DFT results

thorium niobium carbide (ThNbC2) (Pnma, #62), (102) surface plane
functional: r2SCAN+rVV10
surface energy: 2.13 J m-2

AgCu2NbSe4 (P-42m), (103) surface
functional: r²SCAN
remark: may be polar
surface energy: 0.55 J m-2

paraelectric tin thiohypodiphosphate, (001) surface plane
functional: r2SCAN+rVV10
surface energy: 0.27 J m-2

intermetallic Lu2In (P63/mmc, #194), (21-30) surface plane
functional: r²SCAN
surface energy: 1.12 J m-2

intermetallic CaNi2Al (Fm-3m, #225), (331) surface plane, nonmagnetic calculation
functional: r²SCAN
surface energy: 0.58 J m-2

Ca3Pd2Ga2 (Pbcm), (110) surface
functional: GGA-PBEsol
surface energy: 0.94 J m-2

magnesium mercury telluride (Mg2HgTe3) (Imm2, #44), (010) surface plane
functional: r²SCAN
surface energy: 0.26 J m-2

scandium titanium oxide (Sc2Ti2O7) (C2/m, #12), (021) surface plane
functional: r2SCAN+U+rVV10
surface energy: 1.25 J m-2